First-principles data

DFT-r2SCAN run on NiAgCu5 (R3m), +2% biaxial strain in the (0001) plane finished: lattice constant a = 2.651 Å, lattice constant c = 43.15 Å, density = 9.190 g/cm³, mean distance to the nearest neighbour = 2.516 Å, shortest distance from Ni to its first shell of neighbours = 2.465 Å, longest distance from Ni to its first shell of neighbours = 2.698 Å